First-principles data

| crystal | system | theory | remark | result |
|---|---|---|---|---|
| a free-standing (010) film of 6 cation layers cut from polar orthorhombic (Pmn21) HfO2 | indexed on a 3.4 × 5.1 × 3.8 Å cell, with 1 H2O taken up on each face per 26 Å² cell | LDA on r²SCAN+rVV10 geometries | not checked against measurements | energy relative to the bulk monoclinic (P21/c) phase and free H2O at 0 K 185.7 meV per cation; energy of the crystal that it was cut from relative to the bulk monoclinic (P21/c) phase 101.0 meV per cation |
| freestanding Hf0.5Zr0.5O2 membrane with (100) faces and 8 cation layers, derived from the tetragonal P42/nmc polymorph | indexed with a = 3.6 Å, b = 3.6 Å, c = 5.2 Å, alternating Hf/Zr layers, coverage of 5 H2O per 37 Å² surface cell on each side | LDA on r²SCAN+rVV10 geometries | not checked against measurements; it may have no barrier to the lower form; only metastable | energy relative to the bulk monoclinic (P21/c) phase and free H2O at 0 K -347.4 meV per cation |